Calculated properties

According to DFT (PBEsol), ZnSm2Si (P4/mmm) has a formation energy from the elements of -0.42 eV/atom.
According to HSE06 hybrid DFT, In2Cu2Sn3 (I4/mmm) (remark: doubtful: it includes the strain energy of another functional's geometry) has a formation energy from the elements of 0.13 eV/atom.
At the WC level, Lu4Cu4Se7S (Imm2) (remark: doubtful: it includes the strain energy of another functional's geometry) shows a formation energy from the elements of -0.96 eV/atom.
According to DFT-LDA, CoUSb (F-43m) (remark: doubtful: the cell isn't fully relaxed) has a formation energy from the elements of -0.21 eV/atom.
According to DFT (PBEsol), SnRb2BrI3 (I4mm) has a formation energy from the elements of -1.27 eV/atom.
According to MACE-MPA-0 (machine-learned potential), NbNaO2 (P-6m2) has a formation energy from the elements of -2.17 eV/atom.
According to DFT (PBEsol), HgCdTe2 (P63mc) has a formation energy from the elements of -0.25 eV/atom.
According to MACE-MPA-0+D3(BJ) (machine-learned potential), Al2TeSe (P-6m2) has a formation energy from the elements of -0.45 eV/atom.
According to r2SCAN meta-GGA, Sn3NiCo2La3 (P-62m) has a formation energy from the elements of -0.44 eV/atom.
According to HSE06 hybrid DFT, GaPd2La (P6_3/mmc) (remark: doubtful: it includes the strain energy of another functional's geometry) has a formation energy from the elements of -1.01 eV/atom.
At the DFT-LDA level, Hf3Ta3Ti2 (Immm) (remark: doubtful: it includes the strain energy of another functional's geometry) shows a formation energy from the elements of 0.18 eV/atom.
According to HSE06 hybrid DFT, AuPd3Zr4 (Pm) has a formation energy from the elements of -0.70 eV/atom.
According to r2SCAN+rVV10, Ba2MnSeO6 (P4/mmm) (remark: not the ground state) has a formation energy from the elements of -2.14 eV/atom.
At the r2SCAN meta-GGA level, GaPt6Pd2 (Imm2) shows a formation energy from the elements of -0.23 eV/atom.
At the HSE06 hybrid DFT level, GaCo2La2 (R-3m) shows a formation energy from the elements of 0.00 eV/atom.
At the vdW-DF3-opt2 level, ZrLa (Pm-3m) shows a formation energy from the elements of 0.27 eV/atom.
According to DFT-LDA, PdU2C2 (I4/mmm) has a formation energy from the elements of -0.07 eV/atom.
At the r2SCAN meta-GGA level, Co2La2Si (R-3m) shows a formation energy from the elements of -0.33 eV/atom.
According to PET-OMat-S (machine-learned potential), Al3Ni2Ru3Ti2 (P4mm) has a formation energy from the elements of -0.69 eV/atom.
According to r2SCAN+rVV10, GaMo3C2 (P6_3/mmc) (remark: doubtful: it includes the strain energy of another functional's geometry) has a formation energy from the elements of -0.07 eV/atom.
According to HSE06 hybrid DFT, FeK2Se2O6 (R-3m) (remark: doubtful: it includes the strain energy of another functional's geometry) has a formation energy from the elements of -1.38 eV/atom.
At the SCAN level, Ca3Sr3As4P2 (P-62m) (remark: doubtful: it includes the strain energy of another functional's geometry) shows a formation energy from the elements of -1.23 eV/atom.
At the DFT (PBEsol) level, Cd2SnSe3S (Cc) shows a formation energy from the elements of -0.39 eV/atom.
According to PET-MAD-S 1.6 (machine-learned potential), Zn2Rh3Sb (P-3m1) has a formation energy from the elements of -0.48 eV/atom.
According to SOGGA11, Al3FeZr2 (P6_3/mmc) (remark: not the ground state) has a formation energy from the elements of -0.50 eV/atom.
At the SevenNet-l3i5 (machine-learned potential) level, AlCu14Mn (P4/mmm) shows a formation energy from the elements of 0.00 eV/atom.
At the r2SCAN meta-GGA level, MnK2CsS4 (I-42m) shows a formation energy from the elements of -1.06 eV/atom.
According to TM, C26H26F2N2S3 (P-1) (remark: doubtful: it includes the strain energy of another functional's geometry) has a formation energy from the elements of -0.11 eV/atom.
At the r2SCAN+rVV10 level, Sc2SeTe2 (R-3m) shows a formation energy from the elements of -1.56 eV/atom.
According to r2SCAN meta-GGA, NiIrCoSi6 (P3m1) has a formation energy from the elements of -0.44 eV/atom.
At the r2SCAN meta-GGA level, Pd8Zr (I4/mmm) shows a formation energy from the elements of -0.45 eV/atom.
According to DFT-LDA, TlInF6 (R-3) (remark: doubtful: it relaxed to a cell whose proportions differ from the given one's by over 8%) has a formation energy from the elements of -2.35 eV/atom.